| formula | case | theory | remark | (+1/-1) CTL below the CBM (minimum-energy site for each charge, hydridic H only at -1) [eV] | energy of the conduction band minimum relative to the (+1/-1) transition level, between each charge state's most favourable site [eV] |
|---|---|---|---|---|---|
| interstitial H in amorphous InGaZnO4 of low density (5.24 g/cm³) | 168-atom sample no. 8 | r²SCAN | a learned potential made the glass; not checked against measurements; the RPA puts such levels lower in energy | -0.98 | -0.75 |